Q: What does PET-OMAD-S (machine-learned potential) give for Bi8SeS5 in C2/m (remark: doubtful: it includes the strain energy of another functional's geometry)?
A: The mixing energy relative to Bi$_{4}$Se$_{3}$ and Bi$_{4}$S$_{3}$ in the R-3m structure is 6.747 meV/atom.